KBeP3O9 (P212121, no. 19)
functional: r2SCAN
effective mass of electrons: 0.56 m0